Calculated properties

## Cu2AgPd (space group P4/mmm, #123), (001) biaxial strain, ε = +1.5%
PBEsol results
mean atomic volume: 13.5 Å3/atom

## 1T-vanadium ditelluride (space group P-3m1, #164)
PBE+D3(BJ) results
density of states within about 0.2 eV of the Fermi energy: 0.672 states/eV per atom
avg. Fermi velocity vF: 3.205 10⁵ m/s
spin polarization P close to the Fermi level: 3.34 %
largest single-site spin moment (m_max): 0.759 Bohr magnetons

## Gd3CeO4 (space group Amm2), at 15 GPa
PBE results
mean atomic volume: 17.6 Å3/atom

## MnSrSi2 (space group I4/mmm, #139)
SCAN results
density of states within about 0.2 eV of the Fermi energy: 0.567 states/eV per atom
spin polarization P close to the Fermi level: -15.45 %
largest single-site spin moment (m_max): 2.663 Bohr magnetons